Calculated properties

Li2 Nb1 O6 Ta1 [R3, No. 146], neutral lithium-on-niobium antisite, 40-site supercell
functional: PBEsol
net spin moment of the cell: 4 μB
largest spin moment on one atom: 0.726 μB